Ti₂ScBa₃O₈ (P3̄m1, trigonal) | r2SCAN+U | volume per atom: 15.9 Å^3/atom
AgTi2S4 (C2/m) | DFT-r2SCAN | volume per atom: 19.1 Å^3/atom
NaFr₂AsO₄ (P2₁/m, monoclinic) | DFT-r2SCAN | volume per atom: 20.2 Å^3/atom
GaPd₂Y₃ (P4/mmm, tetragonal) | DFT-r2SCAN | volume per atom: 21.9 Å^3/atom
SrMnP (P4/nmm) | r2SCAN+rVV10 | volume per atom: 24.3 Å^3/atom
C₂₀H₁₂MnN₂O₄ (C2/c, monoclinic) | r2SCAN+rVV10 | volume per atom: 10.2 Å^3/atom
AgTl₂NaF₆ (R3, rhombohedral) | DFT-r2SCAN | volume per atom: 16.9 Å^3/atom
Ga₂Mn₃TiC₂ (P3m1, trigonal) | DFT-r2SCAN | volume per atom: 11.8 Å^3/atom
AlPdRuMn (F4̄3m, cubic) | DFT-r2SCAN | volume per atom: 13.8 Å^3/atom
Rh₄Ca₈B (Fd3̄m, cubic) | DFT-r2SCAN | volume per atom: 24.4 Å^3/atom
La2AgZn7 (P-4m2) | DFT-r2SCAN | volume per atom: 19.7 Å^3/atom
Ni₂Y₂IBr (P3m1, trigonal) | r2SCAN+rVV10 | volume per atom: 25.0 Å^3/atom
Al₅Ag₃ (Cm, monoclinic) | DFT-r2SCAN | volume per atom: 16.3 Å^3/atom
TiNbVSn (F-43m) | DFT-r2SCAN | volume per atom: 17.3 Å^3/atom
GaCu₂Sc₃ (P3̄m1, trigonal) | DFT-r2SCAN | volume per atom: 17.6 Å^3/atom
ScCeRbCl₆ (C2/c, monoclinic) | r2SCAN+U | volume per atom: 33.9 Å^3/atom